antifluorite Rh2P(111) with a fcc Al(100) overlayer / r2SCAN+rVV10 / W_sep: 3.13 J/m2 / minimum distance across the interface d_min: 2.35 Å / contact potential Vc: -0.396 eV
trigonal Ge2As2Te5(0001) with a cubic YPt3(100) overlayer / r2SCAN+rVV10 (remark: this method failed a lab check: work of separation) / W_sep: 1.94 J/m2
orthorhombic InGaN2(100) [wurtzite (11-20)] with a fcc Th(100) overlayer / r2SCAN+rVV10 (remark: this method failed a lab check: work of separation) / W_sep: 3.09 J/m2
monoclinic TiS3(001) with a trigonal CaZn2P2(0001) overlayer / r2SCAN+rVV10 / W_sep: 0.504 J/m2 / minimum distance across the interface d_min: 2.63 Å / interfacial dipole shift: -0.395 eV